{"formula": "Cs₄RhO₄", "sg": "I4/m", "case": "N dopant on an O site, on 1 of 16 sublattice sites", "xc": "HSE06", "remark": "not the ground state", "substitution energy [eV]": 4.12}
{"formula": "B11 TiAg", "sg": "P4/nmm", "case": "Ta substituting for Ti, 1 in 16", "xc": "AM05", "remark": "doubtful: it includes the strain energy of another functional's geometry", "substitution energy [eV]": 0.51}
{"formula": "delafossite CuAlO2", "sg": "R-3m", "case": "Zn substituting for Al, 1 in 7", "xc": "r²SCAN", "remark": "doubtful", "substitution energy [eV]": 4.82}
{"formula": "AgGaSTe", "sg": "Cc", "case": "Zn dopant on a Ga site, on 1 of 8 sublattice sites", "xc": "PET-MAD-S 1.6 (machine-learned potential)", "substitution energy [eV]": 0.03}
{"formula": "Ca₂MgZn₄Al₃", "sg": "C222", "case": "Ni dopant on an Al site (5-fold site), on 1 of 9 sublattice sites", "xc": "PBEsol", "remark": "doubtful", "substitution energy [eV]": 0.45}
{"formula": "ordered Sc₀.₁₂₅In₀.₈₇₅N", "sg": "C2/m", "case": "O dopant on a N site (site 1 of 4), on 1 of 16 sublattice sites", "xc": "MACE-MPA-0 (machine-learned potential)", "substitution energy [eV]": -3.14}
{"formula": "NbO", "sg": "Pm-3m", "case": "Si substituting for Nb, 1 in 12", "xc": "PET-OMat-S (machine-learned potential)", "substitution energy [eV]": 2.25}
{"formula": "Ni₂AlO₄", "sg": "I4₁/amd", "case": "Zn dopant on an Al site, on 1 of 4 sublattice sites", "xc": "HSE06", "remark": "doubtful: it includes the strain energy of another functional's geometry", "substitution energy [eV]": 4.09}
{"formula": "CaCo2SiP", "sg": "I4mm", "case": "Fe substituting for Co, 1 in 10", "xc": "r2SCAN+rVV10", "substitution energy [eV]": 0.35}
{"formula": "Ta3B2", "sg": "P4/mbm", "case": "P substituting for B, 1 in 12", "xc": "MACE-MPA-0 (machine-learned potential)", "substitution energy [eV]": 0.25}
{"formula": "Ni2B", "sg": "I4/mcm", "case": "Ga substituting for B, 1 in 8", "xc": "r2SCAN-L", "remark": "doubtful: it includes the strain energy of another functional's geometry", "substitution energy [eV]": 1.27}
{"formula": "InGa₃As₂Sb₂", "sg": "C2", "case": "Cd dopant on a Ga site (site 2 of 2), on 1 of 12 sublattice sites", "xc": "PBEsol", "substitution energy [eV]": 0.71}
{"formula": "W₃S₄Te₂", "sg": "Cm", "case": "Mo dopant on a W site (next to 5 S and 1 Te), on 1 of 9 sublattice sites", "xc": "PET-MAD-S 1.6+D3(BJ) (machine-learned potential)", "substitution energy [eV]": -0.20}
{"formula": "tetragonal zircon BiVO4", "sg": "I41/amd", "case": "In substituting for Bi, 1 in 8", "xc": "r2SCAN-L", "remark": "doubtful: it includes the strain energy of another functional's geometry", "substitution energy [eV]": -0.15}
{"formula": "Ti₃FeAl₃Si₂", "sg": "P31m", "case": "Ga dopant on a Si site, on 1 of 6 sublattice sites", "xc": "LAK", "remark": "doubtful: it includes the strain energy of another functional's geometry", "substitution energy [eV]": 0.15}
{"formula": "bixbyite In₂O₃", "case": "Ni dopant on an In site (site 1 of 2), on 1 of 16 sublattice sites", "xc": "PBEsol", "remark": "doubtful", "substitution energy [eV]": 3.07}